DFT results

According to r²SCAN+rVV10, CsYSiS$_{4}$ [P2$_{1}$] has a Bader partial charge averaged over Cs sites of 0.84 e, a Bader partial charge averaged over Y sites of 2.06 e, a Bader partial charge averaged over Si sites of 2.71 e and a Bader partial charge averaged over S sites of -1.40 e.
At the r²SCAN level, Ti6C2O [P42/mnm] shows a Bader partial charge averaged over Ti sites of 1.06 e, a Bader partial charge averaged over C sites of -2.42 e and a Bader partial charge averaged over O sites of -1.54 e.